{"compound": "VCo₃Be₂", "space_group": "Cmcm", "system": "double counting: fixed, bands: pbesol, kelvin: 600", "method": "PBEsol+DMFT at 600 K with a fixed double counting, paramagnetic", "energy gap from paramagnetic DMFT [eV]": 0.0, "mass renormalisation factor within DMFT": 1.32, "linear specific-heat coefficient γ (DMFT, per f.u.) [mJ/(mol K²)]": 3.1, "largest dynamically screened local magnetic moment along a single axis in the paramagnetic phase (DMFT) [μB]": 0.07, "largest instantaneous local magnetic moment along one axis from DMFT [μB]": 1.78}
{"compound": "Hf₄CrC₃P₂", "space_group": "P3̄m1", "system": "double counting: fixed, bands: r2scan, kelvin: 600", "method": "r2SCAN+DMFT at 600 K with a fixed double counting, paramagnetic", "energy gap from paramagnetic DMFT [eV]": 0.0, "largest dynamically screened local magnetic moment along a single axis in the paramagnetic phase (DMFT) [μB]": 1.86, "largest instantaneous local magnetic moment along one axis from DMFT [μB]": 2.59}